First-principles data

1. BaP2O6 in P212121: DFT (r2SCAN) (remark: signs depend on the cell's orientation) piezoelectric stress coefficient (e14) 0.03 C/m², piezoelectric stress coefficient (e25) 0.11 C/m², piezoelectric stress coefficient (e36) 0.01 C/m²
2. NaClO3 in P213, electron carriers: HSE06 + spin-orbit coupling (remark: The electrons are so heavy that they may hop rather than move in bands, which the calculation assumes) Seebeck coefficient at 900 K (doping 1e+18 per cm³) -876 μV/K, Seebeck coefficient at 900 K (doping 1e+19 per cm³) -678 μV/K, Seebeck coefficient at 900 K (doping 1e+20 per cm³) -480 μV/K, Seebeck coefficient at 900 K (doping 1e+21 per cm³) -280 μV/K